Simulation summary

rev-vdW-DF2 run on bare Cu(111), ordered monolayer of the phosphonic acid C8H19O3P (R-PO(OH)2 → RPO3* + H2, R = octyl), 4.55 molecules per nm², 1 per cell (remark: this kind of calculation missed its lab check) finished: coating thickness t (highest atom of the surface before coating to highest atom of the monolayer, H ignored) = 11.0 Å
rev-vdW-DF2 run on adsorbate-free anatase TiO2(101), ordered monolayer of the thiol C11H22S (R-SH → RS* + H*, R = undec-10-enyl, H* on a surface anion), 2.58 molecules per nm², 1 per cell (remark: this kind of calculation missed its lab check; protons moved, so the layer isn't quite the equation's product) finished: coating thickness t (highest atom of the surface before coating to highest atom of the monolayer, H ignored) = 8.4 Å
rev-vdW-DF2 run on pristine W(110), ordered monolayer of the phosphonic acid C8H19O3P (R-PO(OH)2 → RPO3H* + ½ H2, R = octyl), 4.72 molecules per nm², 1 per cell (remark: this kind of calculation missed its lab check) finished: coating thickness t (highest atom of the surface before coating to highest atom of the monolayer, H ignored) = 11.6 Å
rev-vdW-DF2 run on bare α-Al2O3(0001), ordered monolayer of the sulfonic acid C10H5F17O3S (R-SO3H → RSO3* + H*, R = 1H,1H,2H,2H-perfluorodecyl, H* on a surface anion), 3.41 molecules per nm², 2 per cell (remark: this kind of calculation missed its lab check) finished: coating thickness t (highest atom of the surface before coating to highest atom of the monolayer, H ignored) = 14.2 Å